Compound & Case & Method & Remark & log10 of the reverse rate coefficient in s⁻¹ per surface site at 300 °C, for unit coverages of the reacting species \\
\hline
dissociation step Mo(NH)(CO)₂(ad) → Mo(CO)₂(ad) + NH(ad) on β-Mo₂N(001) with mixed Mo/N termination & - & harmonic transition-state theory on r²SCAN+rVV10//rev-vdW-DF2 & the same calculation in rev-vdW-DF2 missed its lab check on barriers; the surface itself rearranges & 4.1 \\
the reaction NH* → H* + N* on Mo(110) precovered with 7.1 NH per nm² & 1.12 nm² cell & harmonic transition-state theory on RPBE//rev-vdW-DF2 & the layer has a lower arrangement that the search missed; the layer rearranges into a higher form than its reference, and a lower one may exist; the search may have missed a lower arrangement of the layer & 1.3 \\
conversion of surface-bound Al(CH₃)₃ and WCl₅ into surface-bound Al(CH₃)₃Cl and WCl₄ on W(110) & - & harmonic transition-state theory on optB88-vdW//rev-vdW-DF2 & the same calculation in rev-vdW-DF2 missed its lab check on barriers; a bond is so stretched that an adsorbate may be little more than its pieces; only an estimate, as no saddle converged & 3.4 \\
reaction SiI* + H* → HI* + Si* on Si-terminated tetragonal MoSi₂(112) & - & harmonic transition-state theory on rev-vdW-DF2 & this method missed its lab check on barriers; only an estimate, as no saddle converged & 12.1 \\